Formula, Space group, Case, Method, Lowest optical phonon frequency at Γ (imaginary shown as negative) [1/cm]
YAlInN3, P3m1, -, MACE-MPA-0 (machine-learned potential), 90.70
strontium tin oxide (SrSnO3), Pm-3m, fixed SrTiO3 cell, PET-OMat-S (machine-learned potential), 127.4
α-quartz SiO2, P3221, -, WC, 125.0
wurtzite Si0.5Ge0.5, P6_3mc, -, PBEsol, 66.12
ordered PtGe0.25Si0.75, R3, fixed Co4GeSi3 cell, PBEsol, 78.03
GeSi5, P3m1, at p = 2 GPa, GFN1-xTB (tight binding), 69.76
tantalum mononitride (TaN), P6_3/mmc, -, MACE-MPA-0 (machine-learned potential), 107.3
magnesium silicon nitride (MgSiN2), P3m1, -, PBEsol, 202.6
zirconium(IV) sulfide (ZrS2), -, two-dimensional structure, PBEsol, 88.87
ordered Cd0.5Hg0.5Te, P3m1, "under uniaxial strain of -3% in the [11-20] direction, other dimensions fixed", PET-OMAD-S (machine-learned potential), 17.57
ordered In0.5Al0.5As0.5Sb0.5, R3m, -1.5% axial strain in the [0001] direction, PET-OMAD-S (machine-learned potential), 41.67
MgZnO2, P3m1, +2% biaxial strain in the (0001) plane, rigid-ion Morse (force field), 155.4
hcp cadmium metal, -, "under biaxial strain of -4.5% in the (0001) plane, other dimensions fixed", PET-OMAD-S (machine-learned potential), 46.71
ordered InP0.5As0.5, F-43m, -, GFN1-xTB (tight binding), 17.91
ordered Ge0.5Si0.5O2, Pmn2_1, -, CHGNet 0.3.0 (machine-learned potential), 158.7
Ca2BVO6, R3, -, PET-OMat-S (machine-learned potential), 115.7